Mg5Rh4In in P4/mmm, (110) surface, 8.8 Å film; BEEF-vdW; electron work function 4.40 eV